Computed values

MS-PBEl gives CdCl6CsSc [No. 149] (remark: doubtful: it includes the strain energy of another functional's geometry) a heat of formation of -1.81 eV/atom.

PET-OMat-S (machine-learned potential) predicts that C3NbRu2Ta [No. 2] has a heat of formation of -0.09 eV/atom.

r²SCAN gives Ag6Cd2HgS6Se6Sn3 [No. 1] a heat of formation of -0.36 eV/atom.

PBEsol gives AlCd6Ga7Pt2Sr4 [No. 121] a heat of formation of -0.39 eV/atom.

HSE06 predicts that Ba2CaO6Ta [No. 12] (remark: doubtful: it includes the strain energy of another functional's geometry) has a heat of formation of -2.79 eV/atom.

PET-OMat-S (machine-learned potential) predicts that Hf5Co4Pd [P4/mmm] has a heat of formation of -0.44 eV/atom.

MACE-MPA-0 (machine-learned potential) gives Ca2Cl3O2 [No. 12] (remark: doubtful: it relaxed to a cell whose proportions differ from the given one's by over 8%) a heat of formation of -2.07 eV/atom.

BLYP predicts that Cd4SSeTe2 [No. 6] (remark: doubtful: it includes the strain energy of another functional's geometry) has a heat of formation of -0.55 eV/atom.

PET-OMat-S (machine-learned potential) predicts that H6K2NiPd [No. 164] has a heat of formation of -0.22 eV/atom.

r2SCAN+rVV10 predicts that α-V2O5 [Pmmn] has a heat of formation of -2.50 eV/atom. Experiment gives V2O5 (Pmmn) a formation enthalpy of -373 kcal/mol, or -2.311 eV/atom (298 K).

r2SCAN+rVV10 gives CdGeInSe4Tl [No. 23] a heat of formation of -0.47 eV/atom.

HSE06 predicts that Cu2GeMn [No. 63] has a heat of formation of -0.07 eV/atom.